1. Ta3Cu5 (space group P4/mmm, No. 123), +0.8% biaxial strain in the (001) plane: r2SCAN meta-GGA mean atomic volume 14.1 A^3/atom
2. Ge2Si11C (space group Imm2), at 12 GPa: r2SCAN meta-GGA maximum first-shell bond length around germanium 2.289 Å, relative volume change -9.287 %
3. Fr2TeCl6 (space group Fm-3m, No. 225): DFT (PBEsol) bulk modulus 11 GPa
4. C10H10Br2N2Pd (space group C2/m, No. 12), -1% biaxial strain in the (100) plane: r2SCAN+rVV10 (remark: doubtful) CBM effective mass 1.57 mₑ
5. Hf2Co3Ni4 (space group C2/m, No. 12), -0.8% biaxial strain in the (010) plane: PBEsol+DMFT largest local d moment surviving at long times in the paramagnet 0.491 μ_B, max. d-shell μ_inst 1.502 μ_B, quasiparticle mass enhancement factor m*/mb 1.716
6. LaHgGa (space group P63/mmc, No. 194): DFT (PBEsol) bulk modulus 66 GPa
7. Zr2TiPd2Ni2As4 (space group Pm, No. 6), +3% biaxial strain in the (001) plane: r2SCAN meta-GGA E_strain 19.50 meV per atom, average in-plane stress (tensile positive) 6.029 GPa
8. PtCu3Al4 (space group Im-3m, No. 229): HSE06 hybrid DFT density of states within about 0.2 eV of the Fermi energy 0.172 states/eV per atom
9. Ti5Ta (space group P-62m, No. 189): HSE12s bulk modulus 143 GPa
10. Cs2LuScSe4 (space group R-3m): HSE06 hybrid DFT c33 82.37 GPa, c44 23.77 GPa, ν (Hill average) 0.244, polycrystalline longitudinal elastic wave velocity vl 3.625 km/s, polycrystalline shear wave velocity 2.110 km/s, Debye temperature ΘD from the average sound velocity 223.4 K
11. Hf3Mo2C2N3 (space group R3m, No. 160): DFT-LDA density of states within about 0.2 eV of the Fermi energy 0.375 states/eV per atom
12. FeCo5Al4 (space group P4/mmm, No. 123), at 20 GPa: mBEEF calculated band gap 0.00 eV
13. perovskite YRuO3: TM magnetization M 0.20 μB/atom
14. BaCrO4 (space group I41/a, No. 88), at 5 GPa: HSE06 hybrid DFT calculated lowest direct bandgap 4.186 eV, mh* (harmonic average over directions) 2.099 mₑ; vs observed: BaCrO4 (Pnma) at ambient pressure: band gap 2.6 eV
15. Ti2Cu2WRu3 (space group P4mm, No. 99), on the lattice of Ta2Ti2WRu3: DFT (PBEsol) (remark: doubtful) c12 53.62 GPa
16. Mo8Cr (space group I4/mmm), +1% biaxial strain in the (001) plane: DFT (PBEsol) density of states within about 0.2 eV of the Fermi energy 0.645 states/eV per atom, E_strain 5.401 meV per atom, average in-plane stress (tensile positive) 5.536 GPa